* Ca2AcPaP4 (space group P2/m, no. 10): r²SCAN+rVV10 theoretical minimum direct energy gap 0.70 eV, theoretical Eg^SOC 0.48 eV
* Sr2Bi2O2Se3 (space group C2/m, no. 12): r²SCAN conduction-band effective mass 0.37 m0
* Ca4Se3S (space group P2/c, no. 13): HSE theoretical minimum direct energy gap 3.02 eV, theoretical Eg^SOC 2.90 eV, theoretical minimum direct band gap with spin-orbit coupling 2.90 eV
* CsPuSnSe3 (space group P21/m): r²SCAN+rVV10 Pu-site μ_spin magnitude (incl. SOC) 4.62 μB, net μ_spin (SOC) 4.85 μB per formula unit
* La2Te3 (space group R-3c, no. 167): r²SCAN+rVV10 theoretical minimum direct band gap with spin-orbit coupling 1.87 eV; vs measured: La2Te3 (I-43d): band gap = 1.4 eV
* KTl2PrI6 (space group R3, no. 146): r²SCAN+rVV10 (remark: 4f levels left out) E above hull 69 meV atom⁻¹, ρ 4.81 g/cm³, ΔEf with SOC -1.208 eV/atom
* Y3Cu2Au (space group P-3m1, no. 164): r²SCAN reflectance at 450 nm 29 %, reflectance at 550 nm 35 %, reflectance at 633 nm 52 %, reflectance at 650 nm 57 %
* CsCaPS4 (space group P2_1/m, no. 11): r²SCAN+rVV10 splitting of the top two valence bands 0.12 eV
* Sr7Os4O19 (space group C2/m, no. 12): r²SCAN ΔEf -2.21 eV/atom
* HfCo2Zn (space group Fm-3m): r²SCAN Re εr at 633 nm wavelength 1.5, optical dielectric constant (imaginary part, 633 nm) 22
* UNiP2 (space group I4/mmm): r²SCAN minimum nickel–phosphorus bond distance d_min 2.29 Å, P–P nearest-neighbor distance 2.62 Å, minimum uranium–phosphorus bond distance d_min 2.84 Å
* SnP4O12 (space group C2/c, no. 15): r²SCAN average volume per atom 11.9 Å³ per atom